First-principles data

formula & symmetry & case & theory & result \\
\hline
Cs2Rb2BeAsP & R3m & (0001) in-plane biaxial strain of +1.5% & PET-OMat-S (machine-learned potential) & volume per atom 41.8 A^3/atom \\
Ta2CrRu & Fm-3m & - & rMS-RPBEl & electronic density of states near the Fermi level (within about 0.2 eV) 0.277 states/eV per atom; average Fermi velocity 4.960 10⁵ m/s \\
AgZn2InO4 & I-42m & - & r²SCAN & lowest optical phonon frequency at Γ (imaginary shown as negative) 50.50 1/cm \\
TaVNi2Al2 & P-4m2 & - & PBEsol & bulk modulus B 162 GPa \\